First-principles data

compound, case, functional, remark, result
"Hf2Si/Si (110) interface, with P segregation", -, DFT (r2SCAN), -, interfacial energy 0.76 J/m²
Pd (001)/TiO2-terminated BaTiO3 (001) (cubic perovskite structure) interface, -, r²SCAN+rVV10, this method failed a lab check: a work of adhesion's change between two substrates, "work of interfacial separation per unit area 1.58 J/m²; min(W_sep, 2γ_metal) 1.58 J/m²; Young's contact angle 104 degrees"
cubic GaSb (110)/tetragonal AlInAs2 (100) [zincblende (110)], -, r²SCAN+rVV10 with dielectric-dependent hybrid r²SCAN band edges, not checked against measurements, valence band lineup (GaSb measured from AlInAs2) 0.97 eV; conduction band lineup (GaSb measured from AlInAs2) -0.05 eV
GaP/In0.25Al0.75P on GaP(001), -, HSE06 + SOC, -, conduction band lineup (In0.25Al0.75P measured from GaP) -0.490 eV; valence band lineup (GaP measured from In0.25Al0.75P) 0.289 eV; calculated Eg(GaP) 2.218 eV; calculated Eg(In0.25Al0.75P) 2.017 eV
orthorhombic Ag3PS4 (100)/trigonal Li2CeN2 (0001), -, r²SCAN+rVV10 with HSE06 band edges, -, valence band lineup (Ag3PS4 measured from Li2CeN2) -1.23 eV; conduction band lineup (Ag3PS4 measured from Li2CeN2) -1.61 eV
Si→Ge substitution at the ZrSi2(010)/Si(001) junction interface, 1.69×10¹⁴ per cm², DFT (r2SCAN), an idealized interface; this method failed its lab check, "electron Schottky barrier height shift, doped minus undoped -0.01 eV"
film of cubic CoSi (110) on monoclinic As2Se3 (010), -, r²SCAN+rVV10 with HSE06 band edges, this method failed a lab check: a barrier's change between two metals on one substrate, n-type barrier height 1.56 eV; p-type barrier height 0.41 eV
cubic SrF2 (110)/single-layer WSe2, -, r²SCAN+rVV10, an idealized interface; this method failed its lab check, frozen-ion A/C of the interface 9.7 m²/F; additional equivalent oxide thickness (EOT) with clamped ions 3.3 Å
hexagonal Si3N4 (10-10)/mullite-type Bi2Al4O9 (010), -, r²SCAN+rVV10, -, interface separation energy 2.54 J/m²; shortest film–substrate distance 1.61 Å; interface dipole (ID) 2.04 eV
β-(AlxGa1−x)2O3 (x = 0.25)/β-Al1.5In0.25Ga0.25O3 interface on β-Ga2O3(001), -, a dielectric-dependent hybrid + SOC, this method failed a lab check: barrier for holes, valence band lineup (β-Al0.5Ga1.5O3 measured from β-Al1.5In0.25Ga0.25O3) 0.299 eV
LaScO3/BaZrO3 interface on Ba0.5Pb0.5SnO3(001), -, a dielectric-dependent hybrid + SOC, this method failed a lab check: barrier for electrons, conduction band lineup (BaZrO3 measured from LaScO3) -1.198 eV
Mo (110)/Na2O (111) (antifluorite structure) interface, -, r²SCAN+rVV10 with HSE06 band edges, -, n-type barrier height 2.43 eV